amorphous In-Ga-Zn-O (In:Ga:Zn = 1:2:1), O atom (bonded to 3 Ga; 3.80 Å from the defect) at interstitial H (charge -1; as a hydroxyl; nearest metals Ga at 2.2 Å, Zn at 2.4 Å, Zn at 2.5 Å, Ga at 2.5 Å and Zn at 2.6 Å) by DFT-r2SCAN (remark: such values missed their lab check; a learned potential made the glass; metals trap two of the electrons, and in HSE06 such forms are almost never as stable as charge +1; includes a lasting rearrangement of the glass) => quadrupole coupling C_Q of ¹⁷O 6.02 MHz, field-gradient asymmetry η 0.13